Relaxed structures from a DFT study of As on Zn's site in Zn4SeS3 (P-43m)

They can include metastable forms and reference structures, such as a clean host or a free molecule. Learned potentials proposed many of the starting structures, and made any amorphous part.

A periodic cell (AsS36Se12Zn47, charge +1), relaxed in r2SCAN:
96
Lattice="5.4591 10.9182 5.4591 5.4591 5.4591 -10.9182 -5.4591 10.9182 -5.4591" pbc="T T T"
Zn 1.37 14.887 -12.251
Se 0.004 10.914 -10.916
S 2.757 13.617 -10.895
Se 0.006 16.368 -10.915
S 2.722 19.088 -10.935
Zn 3.987 9.572 -9.548
Zn 1.405 12.31 -9.514
Zn -1.407 14.965 -9.534
Zn 4.072 14.974 -9.505
Zn 1.404 17.771 -9.509
Zn 4.05 20.426 -9.533
S 2.71 10.934 -8.166
S 5.472 13.643 -8.182
S 0.019 13.659 -8.211
S 2.732 16.373 -8.192
S 5.451 19.101 -8.2
S 2.727 21.825 -8.198
S 5.455 24.543 -8.187
S 5.304 8.266 -8.096
Zn 1.386 9.506 -6.868
Zn -1.331 12.272 -6.933
Zn 1.403 14.984 -6.861
Zn 6.852 14.981 -6.853
Zn 4.053 17.775 -6.866
Zn 1.391 20.427 -6.874
Zn 6.837 20.434 -6.876
Zn 4.047 23.206 -6.857
Zn 3.988 6.812 -6.794
Zn 6.863 9.546 -6.824
Zn 4.063 12.326 -6.85
S -2.635 13.725 -5.616
Se 0.001 5.455 -5.458
Se 0.005 10.909 -5.455
S 2.719 13.644 -5.462
S 8.21 13.664 -5.458
Se 0.016 16.395 -5.462
Se 5.443 16.372 -5.462
S 2.721 19.101 -5.467
S 8.168 19.109 -5.461
S 2.707 8.197 -5.444
Se -5.43 10.945 -5.432
Se 5.458 10.935 -5.444
Zn 1.403 6.849 -4.057
Zn -1.331 9.428 -4.091
Zn 4.056 9.521 -4.063
Zn 1.41 12.311 -4.056
Zn 6.873 12.325 -4.052
Zn -1.361 15.004 -4.057
Zn 4.047 14.967 -4.069
Zn 6.832 17.767 -4.065
Zn 4.058 20.42 -4.084
As -3.992 12.374 -3.995
Zn 9.495 14.954 -4.005
Zn 1.409 17.785 -4.046
S 2.751 5.474 -2.752
S 2.731 21.833 -2.753
S 0.025 8.158 -2.703
S 5.456 8.186 -2.742
S 2.728 10.913 -2.73
S -0.014 13.628 -2.738
S 5.453 13.641 -2.74
S -2.723 16.366 -2.725
S 2.722 16.366 -2.734
S 8.167 16.372 -2.73
S 0.003 19.124 -2.709
S 5.448 19.1 -2.735
S -2.644 10.749 -2.646
Zn 1.371 4.112 -1.474
Zn -1.397 6.831 -1.398
Zn 4.068 6.866 -1.401
Zn 1.416 9.515 -1.389
Zn -1.368 12.305 -1.369
Zn 4.054 12.315 -1.409
Zn 1.387 14.967 -1.411
Zn 6.835 14.961 -1.403
Zn 4.063 17.748 -1.415
Zn -1.384 17.765 -1.386
Zn 1.457 20.414 -1.425
Se 0.009 5.449 0.007
S 2.737 8.183 0.011
Se 0.025 10.908 0.023
Se 5.456 10.912 -0.018
S 2.719 13.641 -0.011
S 8.185 13.641 -0.013
Se 0.004 16.362 0.002
S 2.733 19.084 -0.006
Zn 1.41 6.856 1.408
Zn 4.066 9.521 1.391
Zn 1.417 12.319 1.415
Zn 6.854 12.308 1.37
Zn 4.043 14.974 1.375
Zn 1.402 17.756 1.401
S 5.458 13.649 2.706
S 2.73 16.365 2.729
S 2.754 10.917 2.752
Zn 4.035 12.38 4.033

A periodic cell (AsS36Se12Zn47, charge -1), relaxed in r2SCAN:
96
Lattice="5.4591 10.9182 5.4591 5.4591 5.4591 -10.9182 -5.4591 10.9182 -5.4591" pbc="T T T"
Zn 1.348 14.833 -12.285
Se 0.01 10.927 -10.913
S 2.752 13.608 -10.872
Se 0.027 16.365 -10.928
S 2.704 19.173 -10.827
Zn 4.1 15.051 -9.582
Zn 4.036 9.506 -9.525
Zn 1.419 12.301 -9.498
Zn -1.372 14.981 -9.517
Zn 1.405 17.776 -9.501
Zn 4.084 20.45 -9.473
S 0.018 8.197 -8.189
S 2.729 10.915 -8.169
S 0.032 13.648 -8.197
S 5.448 13.67 -8.222
S 2.751 16.391 -8.185
S 5.485 19.119 -8.171
S 2.714 21.842 -8.169
S 5.407 24.525 -8.207
S 5.351 8.325 -8.012
Zn -1.367 12.292 -6.896
Zn 4.062 12.35 -6.877
Zn 1.409 14.999 -6.865
Zn 6.856 14.972 -6.88
Zn 4.082 17.786 -6.853
Zn 1.388 20.428 -6.858
Zn 4.026 6.833 -6.829
Zn 1.409 9.523 -6.838
Zn 6.874 9.59 -6.781
Zn 6.881 20.444 -6.844
Zn 4.034 23.225 -6.845
S -2.551 13.784 -5.569
Se 0.009 5.468 -5.452
Se -5.45 10.927 -5.453
S 8.164 13.635 -5.464
S 2.729 13.657 -5.473
Se 0.041 16.445 -5.488
Se 5.473 16.378 -5.456
S 2.757 19.129 -5.462
S 8.198 19.091 -5.469
S 2.731 2.738 -5.443
S 2.725 8.19 -5.43
Se -0.004 10.905 -5.438
Se 5.433 10.987 -5.42
Zn -1.361 9.375 -4.117
Zn 4.056 9.543 -4.052
Zn 1.419 12.317 -4.057
Zn 4.063 14.97 -4.074
Zn 9.535 14.996 -4.137
Zn 1.433 17.799 -4.068
Zn 4.073 20.455 -4.051
Zn 1.424 6.843 -4.042
Zn 6.854 12.34 -4.028
Zn -1.32 15.049 -4.046
Zn 6.879 17.778 -4.05
As -3.547 12.639 -3.55
S 0.094 13.714 -2.756
S -0.003 19.093 -2.757
S -2.712 5.467 -2.715
S 2.755 5.454 -2.734
S 0.049 8.149 -2.71
S 5.447 8.198 -2.733
S 2.735 10.933 -2.71
S 5.459 13.671 -2.705
S 2.751 16.383 -2.749
S 8.198 16.367 -2.732
S 2.73 21.825 -2.723
S -2.571 10.555 -2.576
Zn -1.688 12.61 -1.691
Zn 1.396 4.048 -1.426
Zn -1.373 6.854 -1.375
Zn 4.044 6.891 -1.399
Zn 1.341 9.59 -1.362
Zn 4.069 12.328 -1.378
Zn 1.448 14.992 -1.377
Zn 6.871 14.997 -1.39
Zn -1.387 17.795 -1.389
Zn 4.076 17.765 -1.427
Zn 1.323 20.455 -1.387
Se -0.095 11.063 -0.098
S 2.714 19.067 -0.057
Se 0.017 5.429 0.015
S 2.7 8.21 -0.012
Se 5.466 10.918 0.012
S 2.75 13.66 0.024
Se 0.011 16.377 0.01
Zn 1.408 6.86 1.406
Zn 4.04 9.512 1.394
Zn 1.359 12.298 1.357
Zn 6.871 12.319 1.419
Zn 4.077 14.985 1.419
Zn 1.413 17.779 1.409
S 2.743 5.483 2.741
S 2.696 10.915 2.694
S 5.452 13.633 2.736
Zn 4.071 12.233 4.068

A periodic cell (AsS36Se12Zn47, charge -2, atomic moments summing to 0.5 μB), relaxed in r2SCAN:
96
Lattice="5.4591 10.9182 5.4591 5.4591 5.4591 -10.9182 -5.4591 10.9182 -5.4591" pbc="T T T"
Se 0.044 16.462 -16.328
As 2.255 17.373 -14.073
S 2.718 10.936 -13.651
S 2.721 21.814 -13.654
Zn 3.89 18.09 -12.47
Zn 4.077 12.313 -12.296
Zn 4.034 23.221 -12.337
Zn 1.281 14.661 -12.23
Se 0.037 16.337 -10.971
Se 5.35 16.491 -11.018
Se 5.45 10.884 -10.923
Se 5.444 21.832 -10.922
S 2.716 13.485 -10.769
S 2.675 19.233 -10.795
Zn 4.06 15 -9.59
Zn 6.799 17.745 -9.571
Zn 4.041 9.508 -9.491
Zn 6.844 12.28 -9.525
Zn -1.343 14.97 -9.524
Zn 1.399 17.758 -9.539
Zn 4.048 20.485 -9.456
Zn 6.838 23.244 -9.531
Zn 1.357 12.221 -9.42
S 0.015 8.2 -8.199
S 5.39 8.258 -8.171
S -0.01 13.61 -8.17
S 5.442 13.654 -8.22
S 2.725 16.366 -8.2
S 8.147 16.379 -8.222
S 5.456 19.114 -8.188
S 2.675 21.857 -8.153
S 5.338 24.489 -8.231
S 2.705 10.883 -8.129
Zn 4.106 6.878 -6.915
Zn 6.784 9.513 -6.863
Zn 4.042 12.329 -6.879
Zn 1.374 14.977 -6.871
Zn 6.845 14.969 -6.885
Zn 4.047 17.772 -6.881
Zn 1.359 20.424 -6.863
Zn 6.856 20.436 -6.861
Zn 1.389 9.509 -6.8
Zn -1.471 12.335 -6.812
Zn 9.532 17.701 -6.838
Zn 3.998 23.219 -6.826
S 2.74 8.152 -5.46
S 2.703 13.641 -5.475
S 8.164 13.641 -5.48
S -2.738 13.696 -5.52
Se 0.002 16.414 -5.479
Se 5.457 16.381 -5.466
S 2.721 19.11 -5.475
S 8.183 19.109 -5.481
Se 5.431 21.821 -5.456
S 2.713 2.742 -5.435
Se -0.063 10.877 -5.424
Se 5.429 10.963 -5.439
Zn -1.315 9.196 -4.185
Zn 9.54 15.034 -4.166
Zn 1.492 6.759 -4.093
Zn 4.038 9.519 -4.076
Zn 1.363 12.299 -4.055
Zn 6.842 12.34 -4.06
Zn -1.428 14.951 -4.137
Zn 4.048 14.962 -4.088
Zn 1.384 17.792 -4.071
Zn 6.884 17.785 -4.066
Zn 4.032 20.433 -4.053
S 0.103 13.767 -2.776
S 2.753 16.395 -2.776
S 2.783 5.421 -2.748
S 0.144 8.028 -2.737
S 5.433 8.18 -2.745
S 2.707 10.911 -2.728
S 5.436 13.653 -2.724
S 8.191 16.367 -2.743
S -0.029 19.1 -2.749
S 2.707 21.823 -2.727
S -2.337 9.976 -2.343
Zn 4.086 17.756 -1.455
Zn 1.42 4.044 -1.414
Zn 4.029 6.868 -1.408
Zn 1.322 9.542 -1.392
Zn 4.028 12.313 -1.401
Zn 1.443 15.025 -1.407
Zn 6.864 14.975 -1.421
Zn 1.286 20.492 -1.375
S 2.677 19.026 -0.119
S 2.691 8.196 -0.008
Se 5.442 10.924 0.007
S 2.717 13.657 0.001
Se 5.456 16.36 -0.021
Zn 4.026 9.511 1.393
Zn 6.842 12.328 1.432
Zn 4.045 14.978 1.401
S 5.425 13.652 2.729

A periodic cell (AsS36Se12Zn47, atomic moments summing to 0.6 μB), relaxed in r2SCAN:
96
Lattice="5.4591 10.9182 5.4591 5.4591 5.4591 -10.9182 -5.4591 10.9182 -5.4591" pbc="T T T"
S 2.853 16.188 -13.521
Zn 4.049 12.305 -12.326
Zn 1.364 14.9 -12.275
S 2.739 13.623 -10.9
Se -0.005 16.38 -10.93
S 2.722 19.102 -10.923
Se 5.448 21.834 -10.927
Zn 3.981 9.567 -9.551
Zn 1.39 12.309 -9.523
Zn -1.409 14.97 -9.535
Zn 4.064 14.978 -9.516
Zn 1.398 17.774 -9.518
Zn 4.049 20.434 -9.527
S 2.699 10.944 -8.171
S 0.012 13.654 -8.217
S 5.468 13.658 -8.182
S 2.724 16.375 -8.198
S 5.452 19.108 -8.198
S 2.718 21.832 -8.194
S 5.445 24.553 -8.196
S 5.28 8.318 -8.064
Zn 1.382 9.512 -6.868
Zn -1.365 12.285 -6.931
Zn 4.06 12.335 -6.857
Zn 1.39 14.981 -6.868
Zn 6.872 14.994 -6.851
Zn 4.049 17.777 -6.874
Zn 1.383 20.435 -6.871
Zn 6.847 20.43 -6.868
Zn 4.041 23.229 -6.871
Zn 3.987 6.825 -6.825
Zn 6.86 9.559 -6.827
S -2.605 13.781 -5.642
Se -0.013 10.921 -5.463
S 2.712 13.648 -5.466
Se 0.024 16.411 -5.469
Se 5.451 16.386 -5.462
S 2.725 19.112 -5.476
S 8.18 19.103 -5.472
Se 5.451 21.838 -5.467
S 2.702 8.196 -5.449
Se -5.393 10.973 -5.391
Se 5.45 10.951 -5.434
S 8.194 13.665 -5.446
Zn 1.394 6.853 -4.071
Zn -1.359 9.442 -4.093
Zn 4.05 9.522 -4.069
Zn 1.399 12.315 -4.059
Zn -1.369 15.019 -4.06
Zn 4.046 14.975 -4.076
Zn 9.56 15.017 -4.089
Zn 1.41 17.797 -4.053
Zn 6.86 17.779 -4.06
Zn 4.048 20.432 -4.077
Zn 6.864 12.338 -4.048
As -3.688 12.698 -3.69
S 2.747 5.488 -2.762
S 0.016 8.163 -2.719
S 5.452 8.19 -2.746
S 2.719 10.915 -2.734
S -0.007 13.642 -2.738
S 5.441 13.653 -2.733
S 2.723 16.372 -2.741
S 8.175 16.366 -2.736
S 0.013 19.125 -2.723
S 5.447 19.107 -2.739
S 2.722 21.825 -2.742
Zn 1.368 4.111 -1.484
Zn 4.061 6.877 -1.398
Zn 1.401 9.518 -1.394
Zn -1.37 12.31 -1.369
Zn 4.043 12.317 -1.409
Zn 1.39 14.976 -1.409
Zn 6.84 14.972 -1.411
Zn -1.397 17.807 -1.396
Zn 4.046 17.77 -1.419
Zn 1.37 20.477 -1.358
Se 0.005 5.455 0.004
S 2.735 8.198 0.01
Se 0.029 10.913 0.029
Se 5.455 10.926 -0.007
S 2.718 13.649 -0.007
S 8.178 13.647 -0.011
Se 5.451 16.38 -0.008
S 2.722 19.095 -0.013
Zn 1.407 6.868 1.409
Zn 4.066 9.535 1.414
Zn 1.418 12.319 1.419
Zn 6.857 12.319 1.401
Zn 4.049 14.971 1.386
Zn 1.396 17.771 1.397
S 2.735 5.471 2.736
S 2.747 10.933 2.748
S 5.444 13.645 2.72
S 2.722 16.369 2.723
Zn 4.109 12.283 4.109

A periodic cell (AsS36Se12Zn47, charge +2, atomic moments summing to 0.7 μB), relaxed in r2SCAN:
96
Lattice="5.4591 10.9182 5.4591 5.4591 5.4591 -10.9182 -5.4591 10.9182 -5.4591" pbc="T T T"
Zn 1.334 14.901 -12.244
Se 0.006 10.911 -10.913
Se 5.467 10.933 -10.907
S 2.743 13.641 -10.909
Se 0.004 16.38 -10.899
Se 5.465 16.365 -10.91
S 2.732 19.101 -10.899
Zn 3.999 9.571 -9.577
Zn 1.403 12.307 -9.515
Zn -1.418 14.964 -9.527
Zn 4.058 14.986 -9.504
Zn 1.404 17.776 -9.49
Zn 4.073 20.442 -9.498
S 5.425 8.214 -8.151
S 2.734 10.916 -8.176
S 8.196 10.936 -8.179
S 0.002 13.656 -8.195
S 5.46 13.65 -8.191
S 2.721 16.369 -8.185
S 5.453 19.091 -8.186
S 2.725 21.826 -8.191
S 5.458 24.541 -8.184
Zn 1.391 9.504 -6.876
Zn -1.327 12.248 -6.934
Zn 4.068 12.331 -6.858
Zn 1.401 14.978 -6.852
Zn 6.843 14.976 -6.861
Zn 4.041 17.771 -6.859
Zn 1.385 20.427 -6.871
Zn 6.839 20.431 -6.874
Zn 3.985 6.792 -6.786
Zn 6.93 9.57 -6.797
Zn 4.042 23.202 -6.847
Se 0.007 5.452 -5.452
S 2.724 8.199 -5.454
Se 0.02 10.921 -5.454
Se 5.457 10.92 -5.464
S 2.725 13.642 -5.468
S -2.698 13.666 -5.487
S 8.197 13.66 -5.461
Se -0.007 16.377 -5.46
Se 5.444 16.368 -5.47
S 2.711 19.1 -5.467
S 8.172 19.1 -5.455
Zn 1.405 6.85 -4.054
Zn -1.324 9.441 -4.126
Zn 4.067 9.522 -4.053
Zn 1.429 12.318 -4.054
Zn 6.866 12.315 -4.051
Zn 4.048 14.969 -4.074
Zn 1.407 17.773 -4.052
Zn 6.817 17.765 -4.069
Zn 4.056 20.414 -4.086
As -4.049 12.312 -4.048
Zn 9.46 14.919 -3.978
Zn -1.34 15.029 -3.986
S 2.729 21.838 -2.753
S 2.74 5.455 -2.722
S 0.01 8.182 -2.714
S 5.45 8.182 -2.733
S -2.692 10.872 -2.693
S 2.734 10.912 -2.734
S 0.019 13.643 -2.726
S 5.451 13.642 -2.747
S 2.727 16.367 -2.734
S 8.167 16.38 -2.73
S -0.001 19.118 -2.721
S 5.449 19.103 -2.733
Zn 1.335 4.114 -1.459
Zn 1.484 20.375 -1.46
Zn -1.412 6.851 -1.411
Zn 4.059 6.871 -1.39
Zn 1.415 9.528 -1.399
Zn 4.062 12.314 -1.414
Zn 1.421 14.983 -1.386
Zn 6.833 14.956 -1.405
Zn 4.073 17.741 -1.417
Zn -1.378 17.784 -1.377
Zn -1.336 12.38 -1.336
S 2.727 8.191 0.002
Se 5.449 10.908 -0.014
S 2.732 13.633 -0.005
S 8.185 13.645 -0.011
Se 0.001 16.367 0.001
S 2.735 19.081 -0.001
Zn 1.409 6.879 1.41
Zn 4.058 9.518 1.385
Zn 1.407 12.322 1.408
Zn 6.85 12.306 1.357
Zn 4.045 14.972 1.38
Zn 1.4 17.746 1.401
S 2.738 10.908 2.739
S 5.463 13.64 2.713
S 2.732 16.366 2.732
Zn 4.003 12.387 4.004
Se 5.451 10.9 5.448

A periodic cell (AsS18Se6Zn23, charge -1), relaxed in r2SCAN with forces of up to 0.20 eV/Å left:
48
Lattice="-5.4591 -5.4591 5.4591 -5.4591 5.4591 5.4591 -5.4591 0 -10.9182" pbc="T T T"
Zn -6.834 -1.359 -9.483
S -8.155 0.052 -8.197
Zn -6.799 1.46 -6.857
S -8.02 -2.567 -5.661
S -8.231 2.706 -5.506
Se -10.915 0.015 -5.421
Se -5.43 0.045 -5.413
As -8.931 -4.503 -4.331
Zn -9.463 1.39 -4.051
Zn -12.329 -1.368 -3.989
Zn -6.843 -1.351 -4.047
S -10.823 2.787 -2.773
S -5.474 -2.713 -2.684
S -11.008 -2.631 -2.677
S -8.166 0.005 -2.7
S -2.695 0.001 -2.698
S -13.632 0.063 -2.688
Zn -12.182 1.436 -1.455
Zn -9.542 -1.435 -1.425
Zn -4.054 -1.373 -1.377
Zn -6.803 1.462 -1.431
Zn -6.815 -4.024 -1.262
Zn -9.533 3.999 -1.238
S -8.186 -2.696 0.047
Se -5.455 0.018 0.006
Se -10.812 0.061 -0.01
S -8.164 2.667 0.103
Zn -12.769 -0.907 0.952
Zn -6.872 -1.348 1.415
Zn -4.028 1.407 1.376
Zn -6.842 4.075 1.403
Zn -9.512 -4.021 1.486
Zn -9.507 1.396 1.507
S -10.912 -2.699 2.701
S -5.452 -2.676 2.741
S -5.465 2.698 2.705
S -8.179 -0.002 2.806
S -13.384 -0.274 3.137
Zn -4.063 -1.308 4.035
Zn -4.071 4.034 3.996
Zn -6.863 -3.987 4.066
Zn -9.573 -1.444 4.058
Zn -6.839 1.412 4.101
Se -5.478 5.435 5.389
S -8.177 -2.694 5.475
S -8.161 2.769 5.484
Se -10.835 0.024 5.552
Zn -9.473 1.455 6.918

A periodic cell (AsS18Se6Zn23, charge -2, atomic moments summing to 0.5 μB), relaxed in r2SCAN with forces of up to 0.17 eV/Å left:
48
Lattice="-5.4591 -5.4591 5.4591 -5.4591 5.4591 5.4591 -5.4591 0 -10.9182" pbc="T T T"
Zn -6.78 -1.342 -9.514
Zn -6.84 1.357 -6.81
Zn -9.58 4.101 -6.769
S -7.895 -2.298 -6.207
S -8.174 2.745 -5.451
Se -10.891 -5.402 -5.401
Se -10.898 -0.04 -5.445
Se -5.567 -0.086 -5.287
As -8.472 -3.469 -4.303
Zn -9.45 1.393 -4.088
Zn -4.109 1.365 -4.071
Zn -12.289 -1.479 -4.002
Zn -7.034 -1.632 -3.715
S -10.808 2.723 -2.791
S -2.739 0.016 -2.702
S -5.457 2.733 -2.71
S -10.984 -2.752 -2.644
S -8.242 0.059 -2.606
Zn -12.271 1.351 -1.568
Zn -6.884 -4.094 -1.353
Zn -9.649 -1.4 -1.376
Zn -6.881 1.452 -1.362
Zn -3.975 -1.378 -1.301
Zn -9.591 4.034 -1.254
S -8.25 -2.729 0.006
Se -5.473 0.02 0.014
Se -10.989 0.045 0.066
S -8.194 2.7 0.114
Zn -6.923 -1.397 1.358
Zn -4.083 1.503 1.35
Zn -12.397 -1.365 1.485
Zn -9.548 1.388 1.471
Zn -6.872 4.061 1.467
S -2.745 0.133 2.609
S -5.555 -2.754 2.651
S -8.187 -0.011 2.76
S -5.474 2.728 2.778
S -10.781 2.687 2.938
S -13.63 -0.146 2.969
Zn -4.203 -1.279 3.787
Zn -6.83 -4.122 4.114
Zn -9.542 -1.391 4.073
Zn -6.85 1.381 4.119
S -8.18 -2.699 5.42
Se -10.91 -0.026 5.529
S -8.143 2.721 5.537
Zn -9.507 1.393 6.893
S -8.211 -0.059 8.168

A periodic cell (AsS18Se6Zn23, charge -2, atomic moments summing to 0.6 μB), relaxed in r2SCAN with forces of up to 0.13 eV/Å left:
48
Lattice="-5.4591 -5.4591 5.4591 -5.4591 5.4591 5.4591 -5.4591 0 -10.9182" pbc="T T T"
S -8.146 0.025 -8.198
Zn -6.807 1.47 -6.867
Zn -9.451 -1.348 -6.836
S -8.198 -2.663 -5.486
S -8.222 2.681 -5.457
Se -10.93 -0.013 -5.439
Se -5.47 0.027 -5.43
Zn -6.9 -1.416 -4.094
Zn -12.312 -1.389 -3.977
Zn -9.517 1.364 -4.034
S -5.402 2.661 -2.766
S -10.94 -2.697 -2.733
S -5.437 -2.704 -2.711
S -8.167 -0.001 -2.701
S -2.677 -0.021 -2.736
S -10.951 2.676 -2.746
S -13.604 0.014 -2.619
Zn -9.731 4.4 -1.732
Zn -9.565 -1.418 -1.44
Zn -4.034 -1.377 -1.405
Zn -6.862 1.462 -1.376
Zn -12.308 1.458 -1.279
Zn -6.673 -3.956 -1.21
S -8.17 -2.697 0.027
Se -10.87 0.009 0.035
Se -5.447 -0.001 0
S -8.218 2.666 0.078
Zn -12.492 -1.22 1.307
Zn -9.471 -4.093 1.41
Zn -6.861 -1.361 1.424
Zn -4.034 1.379 1.4
Zn -6.847 3.999 1.366
Zn -9.474 1.369 1.466
As -14.583 0.282 1.733
S -5.45 2.678 2.733
S -5.449 -2.673 2.755
S -8.192 -0.038 2.814
S -12.937 -0.466 3.47
Zn -6.874 -4.004 4.054
Zn -9.588 -1.445 4.089
Zn -6.851 1.388 4.097
Zn -4.082 4.039 4.069
Se -5.54 5.425 5.36
S -8.189 -2.714 5.487
S -8.198 2.725 5.469
Se -10.747 0.017 5.664
Zn -6.841 4.058 6.838
Zn -9.418 1.444 7.014

A periodic cell (AsS18Se6Zn23, charge +3), relaxed in HSE06:
48
Lattice="-5.4591 -5.4591 5.4591 -5.4591 5.4591 5.4591 -5.4591 0 -10.9182" pbc="T T T"
Zn -6.939 -1.462 -9.429
Zn -6.925 1.279 -6.792
Se -10.912 0.031 -5.452
S -8.179 2.722 -5.476
Se -10.895 -5.442 -5.435
S -8.25 -2.816 -5.357
Se -5.465 -0.013 -5.425
As -9.535 -4.094 -4.083
Zn -9.508 1.397 -4.053
Zn -6.786 -1.347 -3.916
S -10.813 -2.816 -2.798
S -8.174 0.034 -2.723
S -2.71 0.001 -2.701
S -10.932 2.721 -2.724
Zn -14.891 -1.463 -1.48
Zn -12.254 1.274 -1.48
Zn -4.046 -1.375 -1.376
Zn -6.835 1.423 -1.375
Zn -6.771 -3.928 -1.322
Zn -9.376 -1.347 -1.337
Zn -9.606 3.987 -1.32
S -8.192 -2.743 0.039
Se -10.882 -0.009 -0.015
Se -5.466 0 0
S -8.174 2.762 -0.015
Zn -12.235 -1.468 1.307
Zn -6.854 -1.376 1.408
Zn -9.461 1.407 1.393
Zn -4.12 1.41 1.408
Zn -6.862 4.087 1.403
Zn -9.518 -4.059 1.452
S -5.45 -2.758 2.704
S -10.934 -2.711 2.731
S -8.179 0.001 2.729
S -2.762 -0.015 2.742
S -13.713 0.093 2.658
S -10.867 2.726 2.728
S -5.474 2.768 2.754
Zn -6.937 -3.949 3.992
Zn -9.521 -1.375 4.034
Zn -4.19 -1.355 3.999
Zn -6.866 1.406 4.042
Se -10.937 -0.007 5.429
S -8.153 2.749 5.449
S -8.23 -2.743 5.463
Zn -6.925 -1.353 6.724
Zn -9.522 1.406 6.792
S -8.187 -0.015 8.146

A periodic cell (AsS18Se6Zn23, charge +2, net moment 1 μB), relaxed in HSE06 with forces of up to 0.12 eV/Å left:
48
Lattice="-5.4591 -5.4591 5.4591 -5.4591 5.4591 5.4591 -5.4591 0 -10.9182" pbc="T T T"
Zn -6.914 -1.441 -9.449
Zn -6.913 1.333 -6.804
Se -10.917 -5.453 -5.455
S -8.174 -2.723 -5.476
Se -10.915 0.015 -5.453
S -8.192 2.73 -5.455
Se -5.458 -0.002 -5.443
Zn -9.515 1.39 -4.052
As -9.508 -4.05 -4.045
Zn -6.807 -1.358 -3.977
S -10.951 -2.71 -2.707
S -8.186 0.012 -2.723
S -2.714 0 -2.709
S -10.917 2.729 -2.728
S -5.459 2.729 -2.72
Zn -14.915 -1.442 -1.452
Zn -12.269 1.327 -1.455
Zn -4.055 -1.38 -1.382
Zn -6.846 1.406 -1.383
Zn -6.8 -3.987 -1.346
Zn -9.447 -1.36 -1.35
Zn -9.566 4.002 -1.334
S -8.194 -2.738 0.017
Se -10.904 0.003 0.001
Se -5.463 0 0.005
S -8.173 2.739 0.003
Zn -12.25 -1.458 1.348
Zn -9.51 -4.061 1.431
Zn -6.863 -1.38 1.399
Zn -9.485 1.405 1.408
Zn -4.099 1.41 1.4
Zn -6.855 4.076 1.404
S -5.457 -2.738 2.709
S -13.63 -0.019 2.739
S -8.18 0.004 2.734
S -2.748 0.003 2.733
S -10.893 2.73 2.732
S -5.465 2.752 2.749
Zn -6.915 -3.975 4.01
Zn -9.52 -1.382 4.044
Zn -4.143 -1.357 4.008
Zn -6.862 1.404 4.055
Se -10.923 -0.007 5.447
S -8.214 -2.733 5.462
S -8.168 2.749 5.457
Zn -6.917 -1.355 6.78
Zn -9.526 1.412 6.817
S -8.197 0.006 8.17

A periodic cell (AsS18Se6Zn23, charge +1), relaxed in HSE06:
48
Lattice="-5.4591 -5.4591 5.4591 -5.4591 5.4591 5.4591 -5.4591 0 -10.9182" pbc="T T T"
Zn -6.884 -1.422 -9.478
Zn -6.92 1.351 -6.824
S -8.141 -2.654 -5.614
Se -5.453 -0.009 -5.473
S -8.21 2.714 -5.451
Se -10.888 -5.418 -5.433
Zn -6.84 -1.387 -4.06
Zn -9.525 1.368 -4.069
As -9.451 -3.999 -3.997
S -10.906 2.716 -2.754
S -11.071 -2.659 -2.684
S -8.202 -0.025 -2.743
S -2.712 -0.021 -2.721
S -5.441 2.678 -2.733
Zn -12.28 1.355 -1.463
Zn -6.841 -4.072 -1.386
Zn -14.934 -1.421 -1.425
Zn -9.524 -1.388 -1.386
Zn -4.074 -1.402 -1.405
Zn -6.866 1.376 -1.406
Zn -9.543 3.971 -1.342
S -8.206 -2.752 -0.027
Se -10.931 -0.005 0.001
Se -5.47 -0.012 -0.007
S -8.18 2.687 0.022
Zn -9.496 -4.089 1.398
Zn -12.257 -1.488 1.367
Zn -6.89 -1.397 1.369
Zn -9.523 1.381 1.416
Zn -4.097 1.413 1.376
Zn -6.854 4.049 1.392
S -5.484 -2.733 2.691
S -8.193 -0.011 2.728
S -2.748 0.017 2.694
S -10.935 2.717 2.72
S -5.459 2.741 2.747
S -13.572 -0.17 2.799
Zn -6.893 -4.011 4.023
Zn -9.537 -1.404 4.033
Zn -4.126 -1.354 3.971
Zn -6.867 1.395 4.05
S -8.217 -2.736 5.439
Se -5.472 -0.007 5.446
S -8.174 2.747 5.448
Se -10.914 -0.017 5.454
Zn -6.943 -1.353 6.796
Zn -9.535 1.418 6.822
S -8.222 0.022 8.171

A periodic cell (AsS18Se6Zn23, net moment 1 μB), relaxed in HSE06 with forces of up to 0.14 eV/Å left:
48
Lattice="-5.4591 -5.4591 5.4591 -5.4591 5.4591 5.4591 -5.4591 0 -10.9182" pbc="T T T"
Zn -6.912 1.365 -6.843
S -8.098 -2.591 -5.615
Se -5.427 0.023 -5.477
S -8.212 2.721 -5.465
Se -10.842 -5.386 -5.385
Zn -6.823 -1.36 -4.056
Zn -9.52 1.397 -4.063
As -9.153 -3.694 -3.702
S -10.919 2.722 -2.753
S -5.466 -2.724 -2.717
S -8.194 0.001 -2.731
S -2.708 -0.009 -2.72
S -5.43 2.689 -2.73
S -11.065 -2.604 -2.644
Zn -12.299 1.372 -1.45
Zn -6.837 -4.071 -1.375
Zn -9.523 -1.361 -1.364
Zn -4.052 -1.393 -1.394
Zn -6.857 1.392 -1.395
Zn -9.546 3.975 -1.352
S -8.189 -2.729 -0.009
Se -10.938 0.026 0.033
Se -5.458 -0.002 0.003
S -8.178 2.695 0.038
Zn -9.478 -4.075 1.405
Zn -12.277 -1.481 1.37
Zn -6.872 -1.391 1.392
Zn -9.522 1.396 1.438
Zn -4.067 1.424 1.386
Zn -6.845 4.058 1.407
S -5.489 -2.733 2.716
S -8.188 -0.003 2.743
S -2.732 0.013 2.685
S -5.454 2.731 2.74
S -13.533 -0.186 2.849
Zn -4.113 -1.351 3.973
Zn -6.817 -4.103 4.097
Zn -9.528 -1.401 4.055
Zn -6.858 1.409 4.066
Zn -4.106 4.096 4.097
S -8.195 -2.739 5.431
Se -10.892 -0.001 5.483
Se -5.462 -0.003 5.458
S -8.182 2.74 5.462
Zn -6.942 -1.355 6.81
Zn -6.818 4.097 6.813
Zn -9.519 1.427 6.863
S -8.223 0.012 8.193
